compound, symmetry, case, functional, remark, result
MoSeTe, -, "free-standing 2D crystal, bilayer, one layer rotated by 180°, Te directly above Se", r2SCAN meta-GGA, -, calculated min. direct gap 0.801 eV
MgCdTe2, P-4m2, -, DFT (PBE), -, atomic volume 36.0 Å^3/atom
NaAgCl2, P4/mmm, periodic 1/1 multilayer, BLYP, -, effective mass of electrons 0.32 m_e
Al3Ga3P2As4, P-4m2, 1 + 1 superlattice, PBE+D3, doubtful, effective mass of electrons 0.16 m_e
iridium oxide (IrO2), -, free-standing 2D crystal, DFT (PBEsol), -, N(E) within ~0.2 eV of EF 0.857 states/eV per atom
WTe2, -, "sheet, two layers, turned 180°, Te over Te", rev-vdW-DF2, -, E_vac − E_CBM 3.79 eV
VCr, P4/nmm, periodic 2/2 multilayer, PET-MAD-S 1.6 (machine-learned potential), -, atomic volume 12.4 Å^3/atom
InGaAl2P4, R3m, periodic 2/2 multilayer, DFT (PBEsol), -, atomic volume 21.5 Å^3/atom